Computed values

We ran r2SCAN+rVV10 on barium triselenide (BaSe3) (space group P-421m) and found that its lowest optic-mode frequency ω_opt,min is 63 1/cm, its maximum zone-center phonon frequency with LO-TO splitting is 255 1/cm and its frequency of Ba vibrating in phase with its periodic images is 81 1/cm.
When CuKI2 (space group I4/mcm) is calculated with r2SCAN+rVV10, the lowest optic-mode frequency ω_opt,min is 48 1/cm, the maximum zone-center phonon frequency with LO-TO splitting is 157 1/cm and the frequency of Cu vibrating in phase with its periodic images is 98 1/cm.